Simulation summary

BiMg2SbN4 (I-4m2, No. 119) by PBEsol -> density of states within about 0.4 eV of the Fermi level 0.182 states/eV per atom
aluminum niobate (Pnc2, No. 30) by PBEsol (remark: doubtful) -> mean electron mass 3.16 m_e
AlNO4 (P21, No. 4) by PBE0@PBE -> calculated smallest direct gap 8.521 eV
GeSi5N8 (I-4, No. 82), neutral silicon vacancy (site 1 of 2), supercell of 28 atoms by HSE06 -> calculated widest gap near the Fermi level 2.682 eV, calculated gap between filled and empty levels 1.472 eV, net spin moment of the cell 4 μB, largest spin moment on one atom 0.553 μB
bismuth disulfide(001) surface (C2/m, No. 12), 13.2 Å slab by PBE0@PBE -> ionization energy 5.7 eV
TiZrS4 (P-3m1, No. 164), neutral titanium vacancy, supercell of 24 atoms by PBE+D3(BJ) (remark: doubtful: the moment doesn't fit the electron count, so bands are partly filled on this k-mesh) -> net spin moment of the cell 1.627 μB, largest spin moment on one atom 0.182 μB
MoWNb (P3m1, No. 156), lead replacing niobium, substituted fraction x = 1/9 by PBEsol -> density of states within about 0.4 eV of the Fermi level 0.569 states/eV per atom
Zn7InS8 (Cm), close pair by PBE (remark: doubtful: it includes the strain energy of another functional's geometry) -> interaction energy of the pair (negative for attraction) -0.282 eV